Calculated properties

When LiCuGa2Se4 (I-42m) (on the lattice of LiCuAl2Se4) is calculated with PET-OMat-S (machine-learned potential), the lowest optical phonon at the zone centre (negative if imaginary) is 65.30 cm⁻¹.

When Y6C2NO3 (C2/m, no. 12) (pressurized to 6 GPa) is calculated with r2SCAN-L, the density of states within about 0.4 eV of the Fermi level is 0.134 states/eV per atom.